Rb₂AgSbO₄ (P4/mmm, tetragonal) was studied in DFT-r2SCAN, where its E_form equals -1.32 eV per atom.